First-principles data

Crystal; Case; Functional; Remark; Result
reaction Al(CH3)3* → Al(CH3)2* + CH3* on Al-terminated Al3Ta(110) precovered with 3.6 N(CH3)2 per nm²; 1.4 nm² cell; harmonic transition-state theory on r²SCAN+rVV10//rev-vdW-DF2; "the same calculation in rev-vdW-DF2 missed its lab check on clean surfaces' barriers; it may split as it lands; the saddle has no imaginary mode on a rigid slab; the layer rearranges into a higher form than its reference, and a lower one may exist; the barrier may be too low, as DFT didn't follow the whole path; the saddle is mainly another motion than the bond's breaking"; "200 °C forward rate constant, log10(k/s⁻¹) 1.7; 300 °C forward rate constant, log10(k/s⁻¹) 3.1; 400 °C forward rate constant, log10(k/s⁻¹) 4.1"
intermediate in the gas-phase formation of WH2Cl3 and BH2Cl from WHCl4 and BH3 via ligand exchange; doublet, with both the old and the new bonds, off the path; ωB97X-V; -; "length of the W–Cl bond that is cleaved in the reaction 2.38 angstrom; Mayer bond order for the tungsten–chlorine bond that undergoes cleavage in the reaction 0.69; length of the B–H bond that is cleaved in the reaction 1.30 angstrom; Mayer bond order for the boron–hydrogen bond that undergoes cleavage in the reaction 0.50; W–H distance (bond formed in the reaction) 1.89 angstrom; Mayer bond order of the W–H bond formed in the reaction 0.40"